First-principles data

orthorhombic barium dihydride, electrons as charge carriers | r2SCAN+SOC | Seebeck coefficient at 300 K (doping 1e+18 per cm³): -558 μV/K | Seebeck coefficient at 300 K (doping 1e+19 per cm³): -361 μV/K | Seebeck coefficient at 300 K (doping 1e+20 per cm³): -176 μV/K | Seebeck coefficient at 300 K (doping 1e+21 per cm³): -52 μV/K
CaSc$_{2}$Se$_{4}$ (space group P2/m) | r2SCAN+rVV10 | rms displacement along one axis at 0 K (Ca): 0.052 Å | rms displacement along one axis at 0 K (Sc): 0.047 Å | rms displacement along one axis at 0 K (Se): 0.042 Å
brannerite-type magnesium metavanadate (space group C2/m), temp. 600 K | DFT (r2SCAN) | frequency below which heat is carried (50%): 135 cm-1 | frequency below which heat is carried (90%): 743 cm-1
α-NaFeO2-type SrHfN$_{2}$, electrons as charge carriers | r2SCAN+SOC (remark: The undoped crystal's own electrons and holes change the coefficient by 10 μV/K or more up to 10¹⁸ per cm³ at 600 K and up to 10¹⁹ at 900 K, and the second set's often at heavier doping and lower temperature too. Those values hang on the gap, and on giving electrons and holes the same relaxation time. r2SCAN usually makes a gap too narrow. HSE06 gives these bands a gap of 1.13 eV) | Seebeck coefficient at 900 K (doping 1e+18 per cm³): -280 μV/K | Seebeck coefficient at 900 K (doping 1e+19 per cm³): -384 μV/K | Seebeck coefficient at 900 K (doping 1e+20 per cm³): -217 μV/K | Seebeck coefficient at 900 K (doping 1e+21 per cm³): -74 μV/K
Ba2YGaTe5 (space group Cmc21) | r2SCAN+rVV10 and r2SCAN (remark: signs depend on the cell's orientation) | piezoelectric stress coefficient (e15): 0.07 C/m² | piezoelectric stress coefficient (e24): 0.02 C/m² | piezoelectric stress coefficient (e31): 0.09 C/m² | piezoelectric stress coefficient (e32): 0.31 C/m² | piezoelectric stress coefficient (e33): -0.14 C/m²
Pd$_{2}$AuF$_{6}$ (space group C2/m) | r2SCAN+rVV10 and HSE06 | electronic permittivity: 3.46 | ionic permittivity: 1.35 | refractive index: 1.86 | birefringence: 0.382 | reflectance below the gap: 0.090 | electronic polarisability: 14.8 Å³ per formula unit
cesium manganate(VI) (Cs$_{2}$MnO$_{4}$) (space group Pnma) | r2SCAN+U | isochoric specific heat at 298 K: 0.365 J/(g K)
Pt$_{6}$CuGa (space group Fm$\bar{3}$m) | PBEsol+SOC | highest phonon energy: 27 meV